Calculated properties

Compound	Theory	Remark	Adatom jump rate per path on the terrace at 25 °C [s⁻¹]	Adatom jump rate per path on the terrace at 100 °C [s⁻¹]	Adatom jump rate per path on the terrace at 250 °C [s⁻¹]	Adatom jump rate per path on the terrace at 400 °C [s⁻¹]
a single Ta adatom at a B step (with a triangular microfacet) of Re(0001)	transition-state theory on RPBE with r²SCAN+rVV10's prefactor	the same calculation in r2SCAN+rVV10 missed its lab check on barriers	7.1e+07	5.5e+08	5.6e+09	2e+10